compound; space group; functional; calculated direct band gap [eV]
Ge3SeTe2; P3m1; PBE0; 1.574